{"formula": "bare monoclinic HfO2(001)", "case": "surface Hf atom (bonded to 5 O, and to O of the adsorbate; 0.8 Å below the adsorbate-free surface's top heavy atom) beside intact adsorbed MeOH, coverage 0.95 per nm²", "xc": "PBEsol ΔSCF on r²SCAN+rVV10 geometries", "remark": "its lab check passed, but had no case like this; the surface is metastable, as it has a lower form; its calibration, in a metal, may not carry over; at best metastable, as a reacted form is lower; less sure for a transition metal in a compound", "core-level Hf 4f7/2 binding energy (from the vacuum level of the adsorbate-free surface, calibrated to one measured line) [eV]": 21.88}
{"formula": "(0001)-oriented crystalline SiO2 (α-quartz) with 9.7 geminal surface hydroxyls per nm²", "case": "Hf atom (in C11H25HfN3; bonded to 3 N and 5 C, and to O of the surface) of reacted HfCp(NMe2)3 (turned into C11H25HfN3 (with H2 from the slab, on O)), adsorbate coverage of 0.70 per nm²", "xc": "PBEsol ΔSCF on r²SCAN+rVV10 geometries", "remark": "its lab check passed, but had no case like this; its calibration, in a metal, may not carry over; other products may be lower; less sure for a transition metal in a compound", "core-level Hf 4f7/2 binding energy (from the vacuum level of the adsorbate-free surface, calibrated to one measured line) [eV]": 21.90}
{"formula": "CoSi2(111) without adsorbates, its outer trilayer consisting of one Co plane between two Si planes", "case": "Hf atom (in Cl3Hf; bonded to 3 Cl, and to 4 Si and 3 Co of the surface) of reacted HfCl4 (split into Cl3Hf (on Co and Si) and Cl (on Co and Si)), adsorbate coverage of 0.91 per nm²", "xc": "RPBE ΔSCF on r²SCAN+rVV10 geometries", "remark": "its lab check passed, but had no case like this; its calibration, in a metal, may not carry over; other products may be lower; less sure for a transition metal in a compound", "core-level Hf 4f7/2 binding energy (from the Fermi level, calibrated to one measured line) [eV]": 15.52}
{"formula": "gaseous dichlorobis(cyclopentadienyl)hafnium (HfCp2Cl2)", "case": "Hf atom (bonded to 2 Cl and 10 C), free gas-phase molecule", "xc": "HSE06 ΔSCF on r²SCAN+rVV10 geometries", "remark": "its lab check passed, but lacked some of these elements; its calibration, in a metal, may not carry over; less sure for a transition metal in a compound", "core-level Hf 4f7/2 binding energy (from the vacuum level, calibrated to one measured line) [eV]": 22.08}